First-principles data

- freestanding (101)-oriented ZrO2 thin film 8 cation layers thick, cut from the ferroelectric orthorhombic Pca2_1 phase, polar axis along c, 3 HCl adsorbed on each surface per 37 Å² cell: r2SCAN on r2SCAN+rVV10 geometries (remark: not checked against measurements; includes the effect of the field from its faces' net charge; it may have no barrier to the lower form; only metastable) surface excess energy per unit area relative to the parent crystal and gaseous HCl at 0 K, averaged over both sides 0.032 J/m^2, excess energy over the bulk monoclinic (P21/c) polymorph and free HCl molecules at 0 K 59.3 meV per cation, ΔE per adsorbed HCl with respect to the clean film (negative when adsorption is favored) -1.442 eV
- freestanding (111)-oriented Hf0.5Zr0.5O2 thin film 5 cation layers thick, cut from the ferroelectric orthorhombic Pca2_1 phase, P ∥ c, alternating Hf/Zr planes, 1×2 cell, 1 adsorbed F⁻ (+ face) and 1 O → F (− face) per 91 Å²: r2SCAN+rVV10 (remark: not checked against measurements; includes the effect of the field from its faces' net charge) area-normalized excess energy ΔE/2A (average of both faces, relative to the crystal and free HF and H2O at 0 K) 1.325 J/m^2, relative energy ΔE with the bulk m-phase (P21/c) and isolated HF and H2O at 0 K as reference states 414.1 meV per cation, surface charge-pair formation energy E_f with respect to the clean film (per pair, HF in, H2O out, favorable if negative) -3.823 eV
- a free-standing (111) film of 5 cation layers cut from polar orthorhombic (Pca21) HfO2, polar axis c, with 1 × (O replaced by 2 Cl) on each face per 45 Å² cell: r2SCAN+rVV10 (remark: not checked against measurements; includes the effect of the field from its faces' net charge) area-normalized excess energy ΔE/2A (average of both faces, relative to the crystal and free HCl and H2O at 0 K) 1.077 J/m^2, relative energy ΔE with the bulk m-phase (P21/c) and isolated HCl and H2O at 0 K as reference states 346.8 meV per cation, total-energy change per oxygen atom of the bare film replaced by 2 Cl, with uptake of HCl and release of H2O (exothermic if negative) -1.923 eV